At the SevenNet-l3i5 (machine-learned potential) level, trigonal ordered Zr1.5Ti0.5InC (space group P3m1, #156) shows an average volume per atom of 18 A^3/atom.
According to PBEsol, orthorhombic perovskite CaZrO3 (+0.8% biaxial strain in the (010) plane) has a calculated Eg of 4.0 eV.
According to SevenNet-0 (machine-learned potential), K4AuH3 (space group Fmmm) has a lowest zone-centre optic mode frequency (negative when imaginary) of 20.78 cm^-1.
According to optPBE-vdW, monoclinic CuIrI6 (space group C2/m, #12) has a calculated Eg of 0.0 eV.